Computed values

a shorted capacitor of wurtzite Al0.67Sc0.33N (0001) between Ir(111) electrodes, 8 cation planes thick, ordered alloy with zigzag chains of the rarer cation, fcc Ir strained to fit the film, abrupt single-domain model, polarized from bottom to top, with one N moved from the film's outermost layer into the electrode at the bottom interface, one per 55 Å², neutral cell, planes counted from the interface that the polarization points away from | r2SCAN+rVV10 (remark: not checked against measurements) | local band energy relative to EF in cation plane 1, with the defect minus without: -0.31 eV | local band energy relative to EF in cation plane 2, with the defect minus without: -0.06 eV | local band energy relative to EF in cation plane 3, with the defect minus without: 0.02 eV | local band energy relative to EF in cation plane 4, with the defect minus without: 0.01 eV | local band energy relative to EF in cation plane 5, with the defect minus without: 0.00 eV | local band energy relative to EF in cation plane 6, with the defect minus without: -0.01 eV
aluminium antimonide (AlSb) [F-43m, No. 216], Pd-on-Al substitution (Pd_Al), chemical potentials referenced to the elemental phases | HSE06 (remark: a hybrid suits this metal reservoir poorly; not checked against measurements) | defect formation enthalpy with the Fermi energy at midgap: 1.35 eV | thermodynamically stable charge state at EF = E_VBM + Eg/2: -1 e | formation energy (charge +1, Fermi level at VBM): 1.42 eV | formation energy (charge 0, Fermi level at VBM): 1.63 eV | formation energy (charge -1, Fermi level at VBM): 2.23 eV | formation energy (charge -2, Fermi level at VBM): 3.32 eV